{"formula": "B31 rhodium germanide (100) surface", "case": "11.3 Å thick film", "xc": "optB88-vdW", "DOS within ~0.2 eV of E_F [states/eV per atom]": 0.592}
{"formula": "HfTi2", "sg": "C2/m", "case": "(110) surface, 8.8 Å film", "xc": "LDA", "DOS within ~0.2 eV of E_F [states/eV per atom]": 1.411}
{"formula": "L21 MnNi₂Sb (110) surface", "case": "6.2 Å thick film", "xc": "LDA", "DOS within ~0.2 eV of E_F [states/eV per atom]": 0.733, "degree of spin polarisation around E_F [%]": -17.29, "maximum local spin moment [Bohr magnetons]": 3.499}
{"formula": "GeSn", "sg": "P6₃/mmc", "xc": "LDA", "DOS within ~0.2 eV of E_F [states/eV per atom]": 0.521, "mean magnitude of the group velocity on the Fermi surface [10⁵ m/s]": 9.766}
{"formula": "B2 MgAg", "sg": "Pm-3m", "case": "(110) surface, 11.6 Å film", "xc": "LDA", "DOS within ~0.2 eV of E_F [states/eV per atom]": 0.343}
{"formula": "γ''-iron mononitride (110) surface", "case": "7.4 Å thick film", "xc": "LDA", "remark": "doubtful", "DOS within ~0.2 eV of E_F [states/eV per atom]": 0.537}
{"formula": "Hg2STe", "sg": "R3m", "xc": "PBE+D3", "DOS within ~0.2 eV of E_F [states/eV per atom]": 0.068}
{"formula": "Pd₅PtSi₃", "sg": "Amm2", "xc": "PBE", "DOS within ~0.2 eV of E_F [states/eV per atom]": 0.209, "modulus of rigidity (Hill average) [GPa]": 53.02, "aggregate Young's modulus Y (VRH) [GPa]": 145.0, "ν_H": 0.368, "longitudinal sound velocity v_l (polycrystalline) [km s⁻¹]": 4.959, "isotropic aggregate V_S [km s⁻¹]": 2.268}
{"formula": "InMg", "case": "thin (110)-oriented layer, parent-cubic {100} orientation, thickness of about 9 Å, with replacement of the outermost indium by cadmium", "xc": "PBEsol", "DOS within ~0.2 eV of E_F [states/eV per atom]": 0.496}
{"formula": "α-tungsten disilicide (001) surface", "case": "15.7 Å thick film", "xc": "PW91", "DOS within ~0.2 eV of E_F [states/eV per atom]": 0.377}
{"formula": "Pt₂SSe₃", "sg": "P2/m", "case": "2D sheet, 2-layer slab", "xc": "r²SCAN+rVV10", "remark": "doubtful", "DOS within ~0.2 eV of E_F [states/eV per atom]": 0.102}
{"formula": "TaW", "case": "thin (100)-oriented layer, thickness ≈ 10 Å", "xc": "r²SCAN", "DOS within ~0.2 eV of E_F [states/eV per atom]": 1.142}
{"formula": "MoTaW (010) surface", "sg": "Cmmm", "case": "13.5 Å thick film", "xc": "PBE", "DOS within ~0.2 eV of E_F [states/eV per atom]": 0.653}
{"formula": "SSeTi", "sg": "P6₃mc", "case": "2D sheet, 3-layer slab", "xc": "optB88-vdW", "DOS within ~0.2 eV of E_F [states/eV per atom]": 0.190}
{"formula": "AlIn₃Pt₂ (010) surface", "sg": "Cmmm", "case": "18.8 Å thick film", "xc": "LDA", "DOS within ~0.2 eV of E_F [states/eV per atom]": 0.423}
{"formula": "CuO₂Sn", "sg": "P4mm", "case": "2D sheet, 1L nanosheet", "xc": "PBE+D3(BJ)", "remark": "doubtful", "DOS within ~0.2 eV of E_F [states/eV per atom]": 0.253}
{"formula": "Co₂Cu₂Ni", "sg": "Immm", "xc": "LDA", "DOS within ~0.2 eV of E_F [states/eV per atom]": 0.954, "degree of spin polarisation around E_F [%]": -57.23, "maximum local spin moment [Bohr magnetons]": 1.453}
{"formula": "Ta3Ge4Si2", "sg": "C2", "case": "(001) surface, 20.0 Å film", "xc": "LDA", "DOS within ~0.2 eV of E_F [states/eV per atom]": 0.540}
{"formula": "dinickel boride (Ni₂B)", "sg": "I4/mcm", "case": "(101) surface plane, 4.8 Å thick film", "xc": "vdW-DF-cx", "DOS within ~0.2 eV of E_F [states/eV per atom]": 0.515}
{"formula": "Al₂CoNi (100) surface", "sg": "P2₁", "case": "13.7 Å thick film", "xc": "r²SCAN", "DOS within ~0.2 eV of E_F [states/eV per atom]": 0.600}
{"formula": "CaGeHNi (100) surface", "sg": "P4/nmm", "case": "3.9 Å thick film", "xc": "PBE", "DOS within ~0.2 eV of E_F [states/eV per atom]": 0.542}
{"formula": "IrRu", "sg": "R-3m", "xc": "r²SCAN", "DOS within ~0.2 eV of E_F [states/eV per atom]": 0.880, "mean magnitude of the group velocity on the Fermi surface [10⁵ m/s]": 7.134}
{"formula": "HfN₂Zr (110) surface", "sg": "P4/mmm", "case": "6.9 Å thick film", "xc": "LDA (VWN)", "DOS within ~0.2 eV of E_F [states/eV per atom]": 0.366}
{"formula": "MgSr (110) surface", "sg": "Pm-3m", "case": "8.9 Å thick film", "xc": "PBE", "DOS within ~0.2 eV of E_F [states/eV per atom]": 1.187}